Simulation summary

compound; symmetry; theory; ε_1 at 633 nm; ε_2 at 633 nm
niobium diboride; I41/amd, tetragonal; DFT-r2SCAN; -24; 15
CaMg4Ga2; P42/mnm, tetragonal; DFT-r2SCAN; -12; 24
RuRh4; I4/m; DFT-r2SCAN; -37; 37
ZrTeSe2; P21/m; r2SCAN+rVV10; 7.4; 12
Sc4IrPt2; R-3m; DFT-r2SCAN; -2.1; 18
HfTiAs2; R3m; DFT-r2SCAN; 4.2; 18
ZrRuPdGa; I-4m2, tetragonal; DFT-r2SCAN; 9.2; 21
TiRuIr6; P4/mmm, tetragonal; DFT-r2SCAN; -4.3; 35
Mn7O12; Im-3, cubic; r2SCAN+U; 6.5; 4.4
AgSn2Te4; R-3m, rhombohedral; r2SCAN+rVV10; 5.5; 13
Ba3Ta2S7; I4/mmm, tetragonal; r2SCAN+rVV10; 5.4; 1.1
Sc4RhPd2Zn; R-3m, rhombohedral; DFT-r2SCAN; -3.4; 7.5
FeAlSi; I4mm, tetragonal; DFT-r2SCAN; 19; 11
YAuAl2; Cmcm; DFT-r2SCAN; 7.8; 27
PtTe2I; C2/m, monoclinic; r2SCAN+rVV10; 9.9; 21
ZrTi4In; Cmmm, orthorhombic; DFT-r2SCAN; -1.9; 26
Hf4Ni15Sn; P4/mmm, tetragonal; DFT-r2SCAN; 3.7; 34
Ca2MgSnN; P4/mmm, tetragonal; DFT-r2SCAN; 7.7; 3.0
IrGe4; Ccce, orthorhombic; DFT-r2SCAN; 7.7; 23
LaPdTl; P-62m, hexagonal; DFT-r2SCAN; -3.3; 19
Hf4ZrRh5; P4/mmm, tetragonal; DFT-r2SCAN; -4.8; 9.8
iridium monoboride; P4/nmm, tetragonal; DFT-r2SCAN; -5.3; 24
La3ZnAl2; P4/mmm, tetragonal; DFT-r2SCAN; -1.6; 22
Hf3Rh2Pd2; C2/m, monoclinic; DFT-r2SCAN; 6.3; 18
Hf5TaRh4; P4/mmm, tetragonal; DFT-r2SCAN; -5.3; 13
Ca6Pb2N; Fm-3m, cubic; DFT-r2SCAN; 15; 17
CuAu6Zn2; P42/mnm, tetragonal; DFT-r2SCAN; -15; 4.6
Y3SnS2; Immm, orthorhombic; DFT-r2SCAN; 5.2; 8.6
BaLaCu2As2; P-3m1; DFT-r2SCAN; 12; 19
Zr4CrZn3; P4/mmm; DFT-r2SCAN; 4.9; 23
Sc3AgGa2; P-3m1, trigonal; DFT-r2SCAN; 1.6; 19
Ti3InO; Pm-3m, cubic; DFT-r2SCAN; 3.5; 24